DFT-r2SCAN predicts that a v(Se)-P(Se) pair in 2H-tungsten diselenide (remark: at or just beyond a band edge in HSE06) has a (+/0) donor level above the valence band of -0.17 eV.

DFT-HSE06 predicts that a Ti(Hf)-Si(Hf) pair in baddeleyite-type hafnia (remark: some electrons of Si_Hf–Ti_Hf(-3) may be the host's own; Si_Hf–Ti_Hf(-4) may not be converged) has a (3-/4-) transition level above the valence band of 5.57 eV and a (3-/4-) transition level below the conduction band of 0.11 eV.

r2SCAN with HSE06 band edges gives v(N) in β-germanium(IV) nitride (Wyck. 6h, x/a = 0.33, y/b = 0.3, z/c = 0.25) a (+/0) donor level above the valence band of 2.33 eV, a (+/0) donor level below the conduction band of 1.37 eV, a (0/-) acceptor level above the valence band of 2.38 eV, a (0/-) acceptor level below the conduction band of 1.32 eV, a (-/2-) double acceptor level above the valence band of 3.53 eV and a (-/2-) double acceptor level below the conduction band of 0.17 eV.

DD-RSH-CAM predicts that Hf(i) in hafnium(IV) iodide (HfI4) [#15] has a (+/0) donor level above the valence band of 2.55 eV, a (+/0) donor level below the conduction band of 1.04 eV, a (0/-) acceptor level above the valence band of 2.95 eV, a (0/-) acceptor level below the conduction band of 0.63 eV, a (-/2-) double acceptor level above the valence band of 3.37 eV and a (-/2-) double acceptor level below the conduction band of 0.21 eV.